According to r²SCAN, Ti16PtSi31 [C2] has a shear modulus of 109 GPa and a Young's modulus of 263 GPa. At the r²SCAN level, Ba2ZnGa [P2_1/m] shows a shear modulus of 13 GPa and a Young's modulus of 33 GPa. At the r2SCAN+rVV10 level, Sc3SeS2 [Immm] shows a shear modulus of 56 GPa and a Young's modulus of 143 GPa. According to r²SCAN, CaScPd2 [Fm-3m] has a shear modulus of 29 GPa and a Young's modulus of 78 GPa.